First-principles data

α-alumina (R3̄c), C–Ge defect pair (C_{Al}–Ge_{Al}), charge +1, spin 1/2, about C3 symmetry, nucleus: Al with 6 O at 1.84 to 1.97 Å, 2.84 Å from the atom with the most spin, mean of 3 alike | hybrid DFT (HSE06) | quadrupole coupling eQVzz/h of ²⁷Al: 5.64 MHz | field-gradient asymmetry η: 0.43 | net spin on the atom (in its Voronoi cell): 0.001 electrons
gaseous Mg(CF3)2, name: bis(trifluoromethyl)magnesium | ωB97M-V//ωB97X-D3(BJ) (remark: not checked against measurements; probably too low, as the hole spreads too widely) | vertical ionization energy: 10.66 eV